Calculated properties

[r2SCAN+rVV10] (NH4)4P2O7 (C2/c): bulk modulus = 42 GPa
[DFT (r2SCAN)] N3 Sc1 Y2 (Immm): bulk modulus = 180 GPa
[DFT (r2SCAN)] Mo2 V1 (I4/mmm): bulk modulus = 249 GPa
[DFT (r2SCAN)] L12 Cu3Zn: bulk modulus = 149 GPa
[r2SCAN+rVV10] Ba2 Ga1 Pt1 (R3m): bulk modulus = 16 GPa
[r2SCAN+U] Ba3 Mo2 O8 (C2): bulk modulus = 58 GPa
[DFT (r2SCAN)] Bi6 O20 Sr1 V4 (P-1): bulk modulus = 50 GPa
[DFT (r2SCAN)] MgCuAu6 (P4/mmm): bulk modulus = 141 GPa
[DFT (r2SCAN)] Al1 Ga1 Pd2 Zn4 (P-6m2): bulk modulus = 119 GPa
[DFT (r2SCAN)] CaLaCu (Cmcm): bulk modulus = 27 GPa
[DFT (r2SCAN)] Cs2 O6 Pt1 Tl2 (C2/m): bulk modulus = 72 GPa
[r2SCAN+rVV10] C9H9NO3S (P-1): bulk modulus = 14 GPa